{"compound": "K2MgH4Cr2O10", "space_group": "P-1", "method": "AM05", "computed widest DOS gap near the Fermi level EF [eV]": 2.953, "computed occupied-unoccupied gap [eV]": 2.953}
{"compound": "MnCr2Ti", "space_group": "F-43m", "method": "HSE03", "DOS within ~0.4 eV of EF [states/eV per atom]": 0.672}
{"compound": "fluorite protactinium dioxide(311) surface", "system": "8.1 Å film", "method": "MS-PBEl", "DOS within ~0.2 eV of EF [states/eV per atom]": 1.472}
{"compound": "Pd2Ni2PtZr", "space_group": "Imm2", "method": "TM", "DOS within ~0.4 eV of EF [states/eV per atom]": 0.903}
{"compound": "Zn4SSe3", "space_group": "I-42m", "system": "neutral Se vacancy (site 1 of 2), 32-atom cell", "method": "DD-r2SCANH", "computed widest DOS gap near the Fermi level EF [eV]": 2.755, "computed occupied-unoccupied gap [eV]": 2.755}
{"compound": "CaNi4Ge6", "space_group": "I-42m", "system": "(001) surface, 8.7 Å film", "method": "PBEsol", "surface energy per unit area [J/m²]": 0.83}
{"compound": "MgZn7SeTe7", "space_group": "Pmm2", "method": "r²SCAN", "computed band gap [eV]": 1.82}
{"compound": "L12 Rh3Sc(111) surface", "system": "9.0 Å film", "method": "rVV10", "DOS within ~0.2 eV of EF [states/eV per atom]": 0.969}
{"compound": "Sn3Ge3Si10", "space_group": "Cm", "system": "In at the Ge position (site 1 of 3), 1 in 6", "method": "PET-OMAD-S (machine-learned potential)", "substitution energy [eV]": 0.78}
{"compound": "Al4InAs2Sb3", "space_group": "R3m", "method": "PBEsol", "elastic stiffness c33 [GPa]": 110.4, "elastic stiffness c44 [GPa]": 25.50, "ν_VRH": 0.283, "empirically predicted hardness HV [GPa]": 4.267}
{"compound": "RuAsO4", "space_group": "I41md", "system": "neutral As vacancy, 24-atom cell", "method": "r2SCAN+rVV10", "DOS within ~0.4 eV of EF [states/eV per atom]": 0.390}
{"compound": "Pd4Ca3SrP4", "space_group": "Pmm2", "method": "MACE-MPA-0 (machine-learned potential)", "remark": "doubtful: the cell and its end members may not have kept one structure", "ΔE_mix vs. Pmc21 CaPdP and Pmc21 SrPdP [meV atom⁻¹]": -8.066}
{"compound": "MgPd5Ag4", "space_group": "P4/mmm", "system": "(101) surface, 12.3 Å film", "method": "HISS", "remark": "doubtful: it includes the strain energy of another functional's geometry", "surface energy per unit area [J/m²]": 1.29}
{"compound": "WTa2", "space_group": "P-3m1", "method": "r²SCAN", "a [angstrom]": 4.579, "length of lattice vector c [angstrom]": 2.846, "ρ_calc [g cm⁻³]": 17.54, "nearest-neighbor distance averaged over all atoms [angstrom]": 2.792, "smallest interatomic separation [angstrom]": 2.792}
{"compound": "Al5RhZr", "space_group": "P4/mmm", "system": "neutral Rh self-interstitial, 28-atom cell", "method": "LDA", "DOS within ~0.4 eV of EF [states/eV per atom]": 0.318}
{"compound": "Tl2PdBr2Cl4", "space_group": "I4/mmm", "system": "Zn at the Tl position, 1 in 8", "method": "MN12-L", "computed widest DOS gap near the Fermi level EF [eV]": 1.026, "computed occupied-unoccupied gap [eV]": 0.000}
{"compound": "SnGa2CdO6", "space_group": "C2/c", "system": "In at the Sn position, 1 in 4", "method": "r2SCAN+D3(BJ)-ATM", "remark": "doubtful: it includes the strain energy of another functional's geometry", "substitution energy [eV]": 2.25}
{"compound": "Au5MgSr(100) surface", "space_group": "I-4m2", "system": "7.1 Å film", "method": "r2SCAN+SOC", "DOS within ~0.2 eV of EF [states/eV per atom]": 0.330}
{"compound": "TaW3Mo3N7", "space_group": "Cm", "system": "neutral Mo vacancy (site 3 of 3), 42-atom cell", "method": "r2SCAN+D3(BJ)-ATM", "DOS within ~0.4 eV of EF [states/eV per atom]": 0.397}
{"compound": "Ni6PtCoMn", "space_group": "Cm", "method": "r²SCAN", "DOS within ~0.4 eV of EF [states/eV per atom]": 0.929, "spin polarization near the Fermi level [%]": -65.87, "maximum site-projected spin moment [μB]": 3.610}
{"compound": "triclinic CaGe2O5", "system": "Re at the Ca position, 1 in 4", "method": "HSE06", "computed widest DOS gap near the Fermi level EF [eV]": 2.048, "computed occupied-unoccupied gap [eV]": 0.446, "total spin magnetic moment of the cell [μB]": 3, "maximum site-projected spin moment [μB]": 1.778}
{"compound": "tantala", "space_group": "Pmmn", "system": "Sb at the Ta position, 12.5% Sb", "method": "HSEsol", "computed widest DOS gap near the Fermi level EF [eV]": 3.641, "computed occupied-unoccupied gap [eV]": 3.641, "experimental value": "undoped Ta2O5 (phase not stated): band gap 3.85 eV (crystalline)"}
{"compound": "CoLa3(100) surface", "space_group": "Pnma", "system": "3.5 Å film", "method": "r²SCAN", "surface energy per unit area [J/m²]": 0.96}
{"compound": "AlMn3Nb2", "space_group": "P63/mmc", "method": "r²SCAN", "total magnetic moment per atom [μ_B/atom]": 0.79}
{"compound": "Cd4Pd2Y3", "space_group": "C2/m", "method": "r²SCAN", "average bond length from Pd to its 9 closest atoms [angstrom]": 2.944}
{"compound": "BiCoS2", "space_group": "C2/m", "method": "HISS", "computed band gap [eV]": 0.00}
{"compound": "KNaCd2Sb2", "space_group": "P-3m1", "system": "(11-20) surface, 7.2 Å film", "method": "r²SCAN", "surface energy per unit area [J/m²]": 0.42}
{"compound": "AgPd6Fe2", "system": "film with its surfaces parallel to the (001) planes, about 8 Å thick (on the ordered crystal's own axes), with Ni for the outermost Fe", "method": "rev-vdW-DF2", "work function Φ [eV]": 5.03}
{"compound": "Y2Ni3ZnGe4", "space_group": "P-4m2", "system": "Al substituting for Zn, 1 in 4", "method": "LDA", "DOS within ~0.4 eV of EF [states/eV per atom]": 0.408}
{"compound": "Sn3GeSi12", "space_group": "Cm", "system": "neutral Sn-on-Si antisite (site 5 of 12), 32-atom cell", "method": "HSE06", "DOS within ~0.4 eV of EF [states/eV per atom]": 0.065}
{"compound": "CaY2SnN", "space_group": "P4/mmm", "system": "neutral Ca-on-Y antisite, 30-atom cell, from the pure elements", "method": "PBEsol", "formation energy [eV]": 0.16}
{"compound": "MoNbS3Se", "space_group": "Cm", "system": "Bi at the Se position (next to 3 Mo), 1 in 6", "method": "rVV10", "substitution energy [eV]": 1.77}